Calculated properties

r2SCAN+rVV10//rev-vdW-DF2 gives the bond scission CH3OH(a) → CH2OH(a) + H(a) on Ru(10-15) with an ethylbenzene adlayer of 1.8 molecules/nm² (1.69 nm² cell, PhEt: ethylbenzene) (remark: not checked against measurements) a reaction energy (each species adsorbed separately) of -0.37 eV. RPBE//rev-vdW-DF2 predicts that the surface reaction MoBr2(ads) + H(ads) → MoBr(ads) + HBr(ads) on Mo(321) (remark: this method puts whole depositions too far uphill) has a reaction energy (each species adsorbed separately) of 2.35 eV.